According to r2SCAN ΔSCF on r2SCAN+rVV10 geometries, a surface O atom (bonded to H, and to C of the adsorbate; accepting an H bond from O, donating an H bond to O; 0.5 Å above the adsorbate-free surface's top heavy atom) beside reacted CF2 (turned into CHF2O (with OH from the slab, on Si)) on (101) surface of α-cristobalite SiO$_{2}$ with a single-silanol density of 4.9 nm⁻² (adsorbed at a surface density of 0.61 × 10¹⁴ per cm²) (remark: its lab check passed, but had no case like this; other products may be lower) has an O 1s BE (vs. E$_{vac}$ of the adsorbate-free surface, one-point calibration to experiment) of 539.04 eV, an oxygen 1s core-electron binding energy shift (ΔCEBE) from the same level in the substrate of 1.07 eV, an O 1s XPS shift due to initial-state effects, measured from the substrate's own peak of 0.66 eV and an O 1s core-level shift from the substrate line (final-state part only) of 0.41 eV.